Calculations on rhombohedral ScIn2GaO6 (No. 146) (+2% strain along the [1-100] axis, no transverse cell relaxation) with DFT (PBEsol) yield an average nearest-neighbor distance of 2.041 Å, a shortest center-to-vertex distance in the Sc coordination polyhedron of 2.056 Å and a distance from scandium to the furthest atom in its first coordination sphere of 2.201 Å.
With DFT (PBEsol), we obtain for L12 Cu3Au (using the Co3Au cell parameters) an average nearest-neighbor distance of 2.575 Å and an average distance from the Cu site to its 12 nearest neighbors of 2.575 Å.
With r2SCAN+D3(BJ), we obtain for trigonal HfZrSe3Te (No. 156) (+1% (0001) biaxial strain, out-of-plane dimension fixed) an average nearest-neighbor distance of 2.720 Å, a shortest center-to-vertex distance in the Se coordination polyhedron of 2.660 Å and a distance from selenium to the furthest atom in its first coordination sphere of 2.706 Å.
Calculations on Li3Al2 (R-3m) (on the lattice of Li3In2) with DFT (PBE) yield an average nearest-neighbor distance of 2.866 Å and an average distance from the Al site to its 14 nearest neighbors of 3.103 Å.
Calculations on trigonal Ti2Pt3S2Se8 (No. 164) (using the Zr2Pt3S2Se8 cell parameters) with PBE+D3(BJ) yield an average nearest-neighbor distance of 2.520 Å and an average distance from the Ti site to its 6 nearest neighbors of 2.552 Å.
With DFT (r2SCAN), we obtain for Zr3TaAl2C2 (P3m1) (+1.5% uniaxial strain along [0001], other dimensions held) an average nearest-neighbor distance of 2.445 Å, a shortest center-to-vertex distance in the C coordination polyhedron of 2.209 Å and a distance from carbon to the furthest atom in its first coordination sphere of 2.309 Å.
Calculations on rhombohedral GaAl4P2Sb3 (No. 160) (-2.25% (10-10) biaxial strain, out-of-plane dimension fixed) with DFT (PBEsol) yield an average nearest-neighbor distance of 2.460 Å, a shortest center-to-vertex distance in the P coordination polyhedron of 2.338 Å and a distance from phosphorus to the furthest atom in its first coordination sphere of 2.464 Å.
With DFT (PBE), we obtain for rhombohedral ordered CoGe0.25Si0.75 (No. 146) (+2% strain along the [11-20] axis, no transverse cell relaxation) an average nearest-neighbor distance of 2.341 Å, a shortest center-to-vertex distance in the Co coordination polyhedron of 2.322 Å and a distance from cobalt to the furthest atom in its first coordination sphere of 2.840 Å.
With DFT (PBEsol), we obtain for rhombohedral MgTiNi2Bi2 (No. 160) (+2% (0001) biaxial strain, out-of-plane dimension fixed) an average nearest-neighbor distance of 2.582 Å, a shortest center-to-vertex distance in the Mg coordination polyhedron of 2.719 Å and a distance from magnesium to the furthest atom in its first coordination sphere of 3.097 Å.
With DFT (PBEsol), we obtain for cubic indium monosulfide (No. 225) (using the InSe cell parameters) an average nearest-neighbor distance of 2.902 Å and an average distance from the S site to its 6 nearest neighbors of 2.902 Å.
With DFT (r2SCAN), we obtain for trigonal Sn5SiGe6 (No. 157) (shear strain of +4.5% between the [1-100] and [11-20] directions) an average nearest-neighbor distance of 2.538 Å, a shortest center-to-vertex distance in the Ge coordination polyhedron of 2.407 Å and a distance from germanium to the furthest atom in its first coordination sphere of 2.699 Å.
Calculations on tetragonal LiMg6InO8 (No. 123) (using the LiMg6GaO8 cell parameters) with DFT (PBE) yield an average nearest-neighbor distance of 2.052 Å and an average distance from the In site to its 6 nearest neighbors of 2.115 Å.
With DFT (PBE), we obtain for InAs (P63mc) (on the lattice of InSb) an average nearest-neighbor distance of 2.864 Å and an average distance from the As site to its 4 nearest neighbors of 2.870 Å.
Calculations on PbSnSSe (Pmm2) (-4.5% uniaxial strain along [001], other dimensions held) with DFT (PBEsol) yield an average nearest-neighbor distance of 2.854 Å, a shortest center-to-vertex distance in the Se coordination polyhedron of 2.909 Å and a distance from selenium to the furthest atom in its first coordination sphere of 2.959 Å.
With rev-vdW-DF2, we obtain for monoclinic SnGe3S2Se2 (No. 6) (+2.4% strain along the [010] axis, no transverse cell relaxation) an average nearest-neighbor distance of 2.517 Å, a shortest center-to-vertex distance in the Ge coordination polyhedron of 2.403 Å and a distance from germanium to the furthest atom in its first coordination sphere of 2.633 Å.
Calculations on hexagonal Li2SrHfGe2 (No. 189) (-3.6% strain along the [11-20] axis, no transverse cell relaxation) with DFT (PBE) yield an average nearest-neighbor distance of 2.729 Å, a shortest center-to-vertex distance in the Li coordination polyhedron of 2.607 Å and a distance from lithium to the furthest atom in its first coordination sphere of 2.828 Å.
Calculations on orthorhombic ordered Zr0.5Ti0.5Si (No. 31) (+1.6% (010) biaxial strain, out-of-plane dimension fixed) with DFT (PBE) yield an average nearest-neighbor distance of 2.577 Å, a shortest center-to-vertex distance in the Zr coordination polyhedron of 2.742 Å and a distance from zirconium to the furthest atom in its first coordination sphere of 2.965 Å.
With DFT (r2SCAN), we obtain for NbTa3 (Cmmm) (on the lattice of NbW3) an average nearest-neighbor distance of 2.768 Å and an average distance from the Ta site to its first coordination shell of 2.914 Å.
Calculations on a sheet of PbSnGeTe4 (-0.8% biaxial strain in its plane) with DFT (PBEsol) yield an average nearest-neighbor distance of 2.931 Å, a vertical distance between the top and bottom atoms of 11.17 Å, a shortest center-to-vertex distance in the Ge coordination polyhedron of 2.847 Å and a distance from germanium to the furthest atom in its first coordination sphere of 3.021 Å.
With DFT (PBEsol), we obtain for cubic Sn2HfTiO6 (No. 225) (using the Pb2HfTiO6 cell parameters) an average nearest-neighbor distance of 2.143 Å and an average distance from the Sn site to its 12 nearest neighbors of 2.844 Å.
Calculations on tetragonal ordered Zr0.5Ti0.5O2 (No. 119) (+2% (001) biaxial strain, out-of-plane dimension fixed) with DFT (PBEsol) yield an average nearest-neighbor distance of 2.002 Å, a shortest center-to-vertex distance in the Ti coordination polyhedron of 1.972 Å and a distance from titanium to the furthest atom in its first coordination sphere of 2.017 Å.
Calculations on orthorhombic Pb2ZrHfO6 (No. 25) (using the Pb2ZrTiO6 cell parameters) with DFT (PBE) yield an average nearest-neighbor distance of 2.097 Å and an average distance from the Hf site to its 6 nearest neighbors of 2.063 Å.
With PBE+D3(BJ), we obtain for monoclinic palladium(II) bromide (No. 15) (shear strain of +2.4% between the [001] and [010] directions) an average nearest-neighbor distance of 2.453 Å, a shortest center-to-vertex distance in the Pd coordination polyhedron of 2.452 Å and a distance from palladium to the furthest atom in its first coordination sphere of 2.456 Å.
With DFT (PBE), we obtain for rhombohedral IrCu3 (No. 166) (using the IrCo3 cell parameters) an average nearest-neighbor distance of 2.517 Å and an average distance from the Cu site to its 12 nearest neighbors of 2.570 Å.
Calculations on Co2NiSi3 (P-3m1) (on the lattice of Co2NiAl3) with DFT (PBE) yield an average nearest-neighbor distance of 2.449 Å and an average distance from the Si site to its 8 nearest neighbors of 2.487 Å.
With DFT (PBEsol), we obtain for monoclinic PtPdNi2Si4 (No. 6) (+2.25% strain along the [010] axis, no transverse cell relaxation) an average nearest-neighbor distance of 2.332 Å, a shortest center-to-vertex distance in the Si coordination polyhedron of 2.311 Å and a distance from silicon to the furthest atom in its first coordination sphere of 2.776 Å.
With DFT (PBEsol), we obtain for BaPb3S2Se2 (R-3m) (on the lattice of SrPb3S2Se2) an average nearest-neighbor distance of 2.990 Å and an average distance from the Ba site to its 6 nearest neighbors of 3.156 Å.
With DFT (PBE), we obtain for tetragonal Ti3MoRuCo (No. 99) (+1% (001) biaxial strain, out-of-plane dimension fixed) an average nearest-neighbor distance of 2.668 Å, a shortest center-to-vertex distance in the Mo coordination polyhedron of 2.696 Å and a distance from molybdenum to the furthest atom in its first coordination sphere of 2.723 Å.
Calculations on cubic perovskite lanthanum chromite (using the LaVO3 cell parameters) with DFT (PBEsol) yield an average nearest-neighbor distance of 2.080 Å and an average distance from the Cr site to its 6 nearest neighbors of 1.921 Å.
Calculations on tetragonal Hf2Ni2Sn (No. 127) (+1% strain along the [001] axis, no transverse cell relaxation) with DFT (PBE) yield an average nearest-neighbor distance of 2.645 Å, a shortest center-to-vertex distance in the Ni coordination polyhedron of 2.519 Å and a distance from nickel to the furthest atom in its first coordination sphere of 2.796 Å.
With DFT (PBE), we obtain for orthorhombic ordered Zr0.5Ti0.5Si2 (No. 22) (shear strain of +1.12% between the [010] and [100] directions) an average nearest-neighbor distance of 2.608 Å, a shortest center-to-vertex distance in the Zr coordination polyhedron of 2.651 Å and a distance from zirconium to the furthest atom in its first coordination sphere of 2.890 Å.
Calculations on orthorhombic YScAl2N4 (No. 25) (-4.5% strain along the [100] axis, no transverse cell relaxation) with DFT (PBEsol) yield an average nearest-neighbor distance of 2.046 Å, a shortest center-to-vertex distance in the N coordination polyhedron of 1.962 Å and a distance from nitrogen to the furthest atom in its first coordination sphere of 2.300 Å.